compound & space group & case & functional & remark & result \\
\hline
LaIr2SnGe & Cmme & point defect Pt_Ir (5-fold site), site fraction 1/12 & HSE06 hybrid DFT & - & density of states N(E) averaged over approximately EF ± 0.4 eV 0.422 states/eV per atom \\
Hf4SSe3Te4 & Pm & point defect Sc_Hf (site 3 of 4), site fraction 1/8 & HSE06+D3(BJ) & doubtful: it includes the strain energy of another functional's geometry & substitutional energy -0.40 eV \\
YSc2N3 & P21/m & (1 0 0) face, 16.9 Å thin film & HISS & - & valence band maximum below the vacuum level 3.50 eV \\
SrMnZrN3 & P21/m & - & HSE06 hybrid DFT & - & net magnetic moment μ 0.45 μB/atom \\